Computed values

With optB88-vdW//rev-vdW-DF2, we obtain for the CH<sub>3</sub>CH(CH<sub>3</sub>)NC(CH<sub>3</sub>)N* → CH<sub>3</sub>CH(CH<sub>3</sub>)NCCH<sub>3</sub>* + N* step on the (101) face of Al/Cu-terminated θ-CuAl<sub>2</sub> (remark: not checked against measurements; the surface itself rearranges) a reaction energy (each species adsorbed separately) of -0.19 eV. With rev-vdW-DF2//r²SCAN+rVV10, we obtain for the reaction O-H* + O-Mg(C5H5)* → (O)2Mg* + CpH (later ligand exchange; following O-H* + MgCp2 → O-Mg(C5H5)* + CpH; the grafted Mg is bonded to two O and one OH of the surface) on hydroxylated monoclinic HfO2(001), with 7.6 bridging OH per nm² (1.06 nm² cell) (remark: not checked against measurements) a reaction energy (to the separated products) of 2.21 eV, a reaction energy (to the separated products, at the best site found) of 1.30 eV, a reaction energy (to the adsorbed products, before desorption) of 1.01 eV and a desorption energy of the gaseous product of 1.19 eV. With r²SCAN+rVV10//rev-vdW-DF2, we obtain for the reaction Hf(NH3)I4* → Hf(NH2)(HI)I3* on Hf/N-terminated HfN(100) (remark: this method puts whole depositions too far uphill) a reaction energy (each species adsorbed separately) of 1.45 eV. Calculations on the ligand transfer F* + Hacac → acac* + HF, which hands acac to a top In atom (originally bonded to 3 O and 3 F) on fluorinated bixbyite In<sub>2</sub>O<sub>3</sub>(111) with 3.4 F/nm² (1.78 nm² supercell) with r²SCAN+rVV10 (remark: not checked against measurements; the ligand ends on another atom) yield a reaction energy (from the separated reactants to the separated products) of -0.24 eV. Calculations on the reaction O-H* + O-Zn(OH)* → (O)2Zn* + H2O (condensation; following O-H* + ZnMe2 → O-ZnMe* + CH4 and then O-ZnMe* + H2O → O-Zn(OH)* + CH4; the grafted Zn is bonded to one O and one OH of the surface) on hydroxylated wz-ZnO(0001) with 5.6 bridging OH per nm² (1.08 nm² supercell) with HSE06-D3(BJ)//r²SCAN+rVV10 (remark: not checked against measurements; the polar slab has an unscreened field) yield a reaction energy (to the separated products, at the best site found) of 1.89 eV. Calculations on the etch step HCl(g) → Cl (on 1 Cu) + H (on 1 O), with the surface's Cu-Cu formed, and Cu-Cu parted (HCl splitting its H-Cl bond, starting over Cu and O) on bare Cu2O(111) (1.24 nm² cell) with HSE06-D3(BJ)//r²SCAN+rVV10 (remark: not checked against measurements; the surface is metastable, as it has a lower form) yield a reaction energy (from the separated reactants to the product) of -1.97 eV. Calculations on the reaction CH3CH2OH* → CH3CHOH* + H* on Ir(111) precovered with 1.9 (Cp) per nm² (1.61 nm² cell) with optB88-vdW//rev-vdW-DF2 (remark: not checked against measurements; the layer has a lower arrangement that the search missed) yield a reaction energy (each species adsorbed separately) of -0.16 eV. With r²SCAN+rVV10, we obtain for the reaction Sn-O + H2 → Sn-H + H-O of one molecule with one Sn-O bond in amorphous SnO2 (at one typical bond) (remark: this method missed its lab check on reaction energies; a learned potential made the glass; the search is unsure in glasses with a metal; reducing the cations instead may be far more favourable; many such bonds gave no path; the attacked bond doesn't fully break) a reaction energy (from the free gas and the empty glass, negative if favourable) of 1.07 eV. Calculations on the reaction SiCl<sub>2</sub>OCH(CH<sub>3</sub>)<sub>2</sub>* → CH<sub>3</sub>CH(CH<sub>3</sub>)O* + SiCl<sub>2</sub>* on Si/Ti-terminated C54-TiSi<sub>2</sub>(131) (axes a < b < c) with r²SCAN+rVV10//rev-vdW-DF2 (remark: not checked against measurements) yield a reaction energy (each species adsorbed separately) of -0.74 eV. With rev-vdW-DF2, we obtain for Mo(OH)Cl<sub>4</sub>* → MoOCl<sub>4</sub>* + H* on the Si-terminated Mo<sub>5</sub>Si<sub>3</sub>(110) surface (remark: this method puts whole depositions too far uphill) a reaction energy (each species adsorbed separately) of -0.16 eV. Calculations on the loss of one H atom from adsorbed CH<sub>2</sub>CC to the Al/Ru-terminated RuAl(110) surface, leaving CHCC* and H* with RPBE//rev-vdW-DF2 (remark: not checked against measurements) yield a reaction energy (each species adsorbed separately) of -0.06 eV. Calculations on the decomposition of SiH<sub>2</sub>Cl<sub>2</sub>* to SiHCl<sub>2</sub>* + H* over Ni/Si-terminated NiSi(111) in the presence of preadsorbed atomic chlorine (6.9 atoms/nm²) (supercell area of 1.16 nm²) with optB88-vdW//rev-vdW-DF2 (remark: not checked against measurements; the layer rearranges into a higher form than its reference, and a lower one may exist) yield a reaction energy (each species adsorbed separately) of 0.35 eV. With PBE0-D3(BJ) on r²SCAN+rVV10 geometries, we obtain for the reaction Si-O + H2 → Si-H + H-O of one molecule with one Si-O bond in borosilicate glass with four B to 15 Si (modelled as Si30B8O72) (at one 1.63 Å bond picked as typical, with the attacked Si bonded to 4 O, and the leaving O to 2 Si at an angle of 124° to the bond) (remark: the same calculation in r2SCAN+rVV10 missed its lab check on reaction energies; the glass is a bond-switching model) a reaction energy (from the free gas and the empty glass, negative if favourable) of 1.26 eV. Calculations on the reaction Ga-O + CH3OH → Ga-OCH3 + H-O of one molecule with one Ga-O bond in amorphous InGaZnO4 (at one 1.86 Å bond picked as typical, with the attacked Ga bonded to 5 O, and the leaving O to 2 Ga, 1 In and 1 Zn at angles of 91°, 100° and 158° to the bond) with r²SCAN on r²SCAN+rVV10 geometries (remark: the same calculation in r2SCAN+rVV10 missed its lab check on reaction energies; a learned potential made the glass; other bonds change too; the search is unsure in glasses with a metal; the attacked bond doesn't fully break; includes a lasting rearrangement of the glass) yield a reaction energy (from the free gas and the empty glass, negative if favourable) of 2.43 eV. Calculations on CHCHCC(ads) → CHCC(ads) + CH(ads) on mixed-terminated (Si/Ti) Ti<sub>5</sub>Si<sub>3</sub>(0001) with RPBE//rev-vdW-DF2 (remark: not checked against measurements; the program warned about an electronic state) yield a reaction energy (each species adsorbed separately) of -0.55 eV. Calculations on the dissociation of adsorbed Al(C2H5)Cl2 into adsorbed AlCl2 and C2H5 on the Al-terminated NiAl(100) surface with RPBE//rev-vdW-DF2 (remark: this method puts whole depositions too far uphill) yield a reaction energy (each species adsorbed separately) of 0.03 eV. Calculations on CCHCHCC(a) → CHCHCC(a) + C(a), CoAl(110), Al/Co termination with r²SCAN+rVV10//rev-vdW-DF2 (remark: not checked against measurements; the slab's lower magnetic state isn't used) yield a reaction energy (each species adsorbed separately) of 0.36 eV. With RPBE//r²SCAN+rVV10, we obtain for the etch step (*Ge)2(*SiH)Ge• + Br2(g) → (*Ge)2(*SiH)GeBr + Br(g) (the dangling bond taking Br from Br2) on Si<sub>0.5</sub>Ge<sub>0.5</sub>(100)-(2×1):H (one H per dimer atom) (cell area 1.22 nm²) (remark: not checked against measurements; one random arrangement of the alloy; other bonds change too; the by-product is still bonded; without the halogen atom's spin-orbit coupling) a reaction energy (from the separated reactants to the adsorbed products, before desorption) of -1.35 eV. With optB88-vdW//rev-vdW-DF2, we obtain for the reaction Al(hfac)(CH3)2* → Al(hfac)(CH3)* + CH3* on Al/Cu-terminated η2-CuAl(001) (axes b < c < a) (hfac: hexafluoroacetylacetonate) (remark: this method puts whole depositions too far uphill) a reaction energy (each species adsorbed separately) of -0.59 eV. Calculations on the ligand transfer F* + Ga(NMe2)3 → NMe2* + GaF(NMe2)2, which hands NMe2 to the added Al atom (originally bonded to 5 F) on α-AlF<sub>3</sub> (01-12) surface with one additional AlF<sub>3</sub> unit on it (1.92 nm² supercell) with HSE06-D3(BJ)//r²SCAN+rVV10 (remark: not checked against measurements; the product has a lower form) yield a reaction energy (from the separated reactants to the separated products) of 0.62 eV and a desorption energy of the gaseous product of 2.77 eV. With RPBE//rev-vdW-DF2, we obtain for the reaction Ti(N(CH3)2)3Cp(NH)* → Ti(N(CH3)2)3(Cp)* + NH* on N/Ti-terminated TiN(100) (remark: this method puts whole depositions too far uphill) a reaction energy (each species adsorbed separately) of 0.71 eV. Calculations on the reaction CH3CCHCCH2* → CH2CCHC* + CH3* on Co/Si-terminated CoSi2(110) with RPBE//rev-vdW-DF2 (remark: not checked against measurements) yield a reaction energy (each species adsorbed separately) of 0.89 eV. Calculations on the reaction CH3OH* + Cl* → CH3O* + HCl* on Mo(110) precovered with 5.3 Cl per nm² (1.12 nm² cell) with r²SCAN+rVV10//rev-vdW-DF2 (remark: not checked against measurements; the layer rearranges into a higher form than its reference, and a lower one may exist; an adsorbed state may be short-lived) yield a reaction energy (each species adsorbed separately) of 0.68 eV. With r²SCAN on r²SCAN+rVV10 geometries, we obtain for the reaction La-O + HCl → La-Cl + H-O of one molecule with one La-O bond in a-LaAlO<sub>3</sub> (one representative site: d(La–O) = 2.7 Å, attacked La neighbors 7 O, leaving O neighbors 2 Al + 2 La, ∠La–O–X = 77°, 92°, 134° from this bond) (remark: the same calculation in r2SCAN+rVV10 missed its lab check on reaction energies; a learned potential made the glass; other bonds change too; the search is unsure in glasses with a metal; the molecule falls apart with no barrier; the attacked bond doesn't fully break; includes a lasting rearrangement of the glass) a reaction energy (from the free gas and the empty glass, negative if favourable) of -0.01 eV. Calculations on the etch step (*Ge)GeH3 + *Ge-H → *Ge + *Ge + GeH4(g) (GeH4 leaving, with a neighbour's H; once the site has reacted with 2 H2) on H-Ge(100) surface (2×1, 1 H on each dimer atom) (cell area 1.28 nm²) with HSE06-D3(BJ)//r²SCAN+rVV10 (remark: not checked against measurements; the atom is taken from another neighbour than the equation's) yield a reaction energy (to the separated products, at the best site found) of 1.49 eV. Calculations on the reaction H* + H* → H2(g) (recombinative desorption) at two top atoms that face each other across a trough (Ga-H and P-H) on otherwise bare GaP(110) surface (cell area 1.25 nm²) with RPBE//r²SCAN+rVV10 (remark: not checked against measurements) yield a reaction energy (to the separated products) of -0.16 eV. Calculations on the etch step (*O)2HfF2 + HF(g) + H2O(g) → (*O)HfF3 + *OH + H2O(g) (HF breaking the Hf-O back bond, with H2O as the proton's relay; once the site has reacted with 1 HF; Hf in place of the reacting Si atom; the site also has a dative bond to *OH) on OH-terminated SiO<sub>2</sub>(101) (α-cristobalite, single silanols, 4.9 OH nm⁻²) (cell area 1.63 nm²) with HSE06-D3(BJ)//r²SCAN+rVV10 (remark: not checked against measurements; the path runs on past a lower adduct) yield a reaction energy (from the separated reactants to the separated products) of -0.45 eV, a reaction energy (from the separated reactants to the adsorbed products, before desorption) of -0.96 eV and a desorption energy of the gaseous product of 0.51 eV. Calculations on the reaction Si(SiH3)4(g) → Si(SiH3)3* + SiH3* (dissociative adsorption; the two halves go to facing atoms of two dimer rows) at whichever two nearby dimer atoms give the lowest path (bare Si and bare Si) on bare Si(001)-2×1 surface (2.36 nm² supercell) with HSE06-D3(BJ)//r²SCAN+rVV10 (remark: not checked against measurements; other bonds change too) yield a reaction energy (from the separated reactants to the product) of -4.69 eV. Calculations on the reaction B-C + HBr → B-Br + H-C of one molecule with one B-C bond in SiBCN glass (H atomic fraction 8%, model stoichiometry Si<sub>28</sub>B<sub>24</sub>N<sub>54</sub>C<sub>8</sub>H<sub>10</sub>) (at one 1.65 Å bond taken as typical, where the attacked boron bonds to 2 N and 1 C and the departing carbon to 3 B and 1 Si, making angles of 103°, 113° and 117° with the bond) with rev-vdW-DF2 on r²SCAN+rVV10 geometries (remark: the same calculation in r2SCAN+rVV10 missed its lab check on reaction energies; the glass is a bond-switching model; this glass's gap and easiest reactions may be those of defects; the molecule splits at another bond first) yield a reaction energy (from the free gas and the empty glass, negative if favourable) of -0.67 eV. Calculations on the reaction Al(dmap)(CH3)2* → Al(CH3)2* + dmap* on Ni(111) (dmap: 1-dimethylamino-2-propoxide) with rev-vdW-DF2 (remark: this method puts whole depositions too far uphill; a pose with a barely broken bond is lower) yield a reaction energy (each species adsorbed separately) of -0.10 eV. Calculations on the reaction Y-O + HBr → Y-Br + H-O of one molecule with one Y-O bond in amorphous Y2O3 (at one 2.2 Å bond picked for a low transition state, with the attacked Y bonded to 6 O, and the leaving O to 4 Y at angles of 92°, 113° and 136° to the bond) with rev-vdW-DF2 on r²SCAN+rVV10 geometries (remark: the same calculation in r2SCAN+rVV10 missed its lab check on reaction energies; a learned potential made the glass; other bonds change too; the search is unsure in glasses with a metal; the molecule falls apart with no barrier; includes a lasting rearrangement of the glass) yield a reaction energy (from the free gas and the empty glass, negative if favourable) of -1.08 eV. Calculations on the reaction O-H* + Ti(OtBu)4 → O-Ti(OtBu)3* + tBuOH (first ligand exchange) on hydroxylated anatase TiO<sub>2</sub>(001) surface with a terminal OH density of 4.7 nm⁻² (1.28 nm² supercell) with RPBE//r²SCAN+rVV10 (remark: not checked against measurements) yield a reaction energy (from the separated reactants to the separated products) of 0.39 eV.